Relaxed structures from a DFT study of these cases:
- cleavage on the (10-11) plane of ZrB2 (P6/mmm); AlB2-type structure
- the (10-11) surface of ZrB2 (P6/mmm); AlB2-type structure, cut between atomic planes 1.45 Å apart, with B outermost on both sides

They can include metastable forms, forms that only their symmetry keeps from distorting, and reference structures, such as a clean host or a free molecule. Many lattices were held, and may come from another functional. Learned potentials proposed many of the starting structures, and made any amorphous part.

A slab (16 B and 8 Zr atoms), relaxed in r2SCAN with the first 6 atoms held:
24
Lattice="3.1676 0 0 1.5838 4.4876 0 0 0 28.4" pbc="T T F"
B 3.167 4.185 12.764
Zr 1.584 2.22 13.125
B 3.167 0.256 13.487
B 3.167 1.374 14.935
Zr 3.167 3.897 15.296
B 1.584 1.933 15.658
B 3.167 3.519 6.39
Zr 1.584 1.644 6.602
B 1.584 4.128 6.9
B 3.167 0.822 8.392
Zr 3.167 3.347 8.815
B 1.584 1.387 9.11
B 1.584 2.507 10.599
Zr 3.167 0.549 10.953
B 3.167 3.069 11.313
B 1.584 3.049 17.108
Zr 3.167 1.081 17.469
B 3.167 3.61 17.823
B 1.584 0.243 19.312
Zr 1.584 2.77 19.607
B 3.167 0.808 20.03
B 3.167 1.989 21.522
Zr 3.167 4.473 21.82
B 1.584 2.598 22.032
